Computed values

compound  symmetry  case  method  remark  isotropic hyperfine coupling constant of ¹⁷⁷Hf [MHz]  axial part (A∥ − A_iso)/2 of the ¹⁷⁷Hf hyperfine tensor [MHz]
HfO2  Pca21  N on O's site next to N on O's site, charge +1, spin 1/2, on the O site with 3 Hf at a mean 2.10 Å and the O site with 3 Hf at a mean 2.10 Å, about C1 symmetry, nucleus: Hf with 6 O at 2.04 to 2.25 Å and 1 N at 2.35 Å, 3.2 Å from the atom with the most spin  DFT-HSE06  the electron may be partly the host's own; the isotropic part lacks core polarization  78.6  5.54